{"formula": "Ti(OiPr)4 adsorbed on Mo(110), with half a layer of O in threefold hollows (2×1)", "case": "coverage 0.55 per nm², reacted: split into TiC9H21O3 (on Mo and O) and C3H7O (on Mo), 1 Ti-O bond opened", "xc": "r2SCAN+rVV10", "remark": "not checked against measurements; other products may be lower", "reactive adsorption energy from the gas (negative if exothermic) [eV]": -3.82}
{"formula": "ClF3 on TiN(111) with θ(O) = 1 ML in the next N lattice positions and θ(H) = 1/3 ML on top of the O", "case": "coverage 1.08 per nm², reacted: split into Cl (on Ti), 2 × F (on Ti) and HF (with H from the surface, unbound), 3 Cl-F bonds opened", "xc": "rev-vdW-DF2", "remark": "not checked against measurements; an idealized termination", "reactive adsorption energy from the gas (negative if exothermic) [eV]": -9.45}
{"formula": "N2O on Si(100)-(2×1) with each dimer atom capped by a single Cl", "case": "coverage 0.85 per nm², reacted: split into N2 (unbound) and O (on Si), 1 N-O bond opened", "xc": "rev-vdW-DF2//r2SCAN+rVV10", "remark": "not checked against measurements; other products may be lower", "reactive adsorption energy from the gas (negative if exothermic) [eV]": -4.41}
{"formula": "Si2Cl6 adsorbate on hexagonal La2O3(0001) bearing 10.0 OH per nm² from hydroxylation", "case": "coverage 0.83 per nm², reacted: split into Si2Cl5 (on O) and Cl (on La), 1 Si-Cl bond opened", "xc": "r2SCAN+rVV10", "remark": "not checked against measurements; one of several forms of this termination; the surface is metastable, as it has a lower form; other products may be lower", "reactive adsorption energy from the gas (negative if exothermic) [eV]": -3.23}
{"formula": "SiH2(NEt2)2 adsorbed on bare anatase TiO2(101)", "case": "coverage 0.52 per nm², reacted: its Si on 1 O, rearranged, and in the adsorbate 1 Si-H bond opened and 1 N-H bond formed", "xc": "rev-vdW-DF2//r2SCAN+rVV10", "remark": "not checked against measurements; electrons probably enter the slab's conduction band, so it's sensitive to the cell and method; other products may be lower", "reactive adsorption energy from the gas (negative if exothermic) [eV]": -2.02}
{"formula": "HBr on hydroxylated β-Ga2O3(010) with 5.8 μ1-OH and 5.8 bridging OH per nm²", "case": "coverage 0.73 per nm², reacted: split into Br (on Ga) and H (on O), 1 Br-H bond opened", "xc": "r2SCAN+rVV10", "remark": "not checked against measurements; other products may be lower", "reactive adsorption energy from the gas (negative if exothermic) [eV]": -1.54}
{"formula": "β-Si3N4(0001) with 6.0 Cl and 6.0 NH per nm² and adsorbed HF", "case": "coverage 0.67 per nm², reacted: split into F (on Si) and HCl (with Cl from the surface, unbound), 1 F-H bond opened", "xc": "ωB97M-V//r2SCAN+rVV10", "remark": "not checked against measurements; other products may be lower", "reactive adsorption energy from the gas (negative if exothermic) [eV]": -0.79}
{"formula": "C2H4 adsorbed on Si0.5Ge0.5(100)-(2×1), with one Cl on each dimer atom", "case": "coverage 0.82 per nm², reacted: 1 of its C on 1 Ge, 1 of its C on 1 Si, inserted into a surface bond, and in the surface 1 Ge-Si bond opened", "xc": "rev-vdW-DF2//r2SCAN+rVV10", "remark": "not checked against measurements; one random arrangement of the alloy; other products may be lower", "reactive adsorption energy from the gas (negative if exothermic) [eV]": -0.57}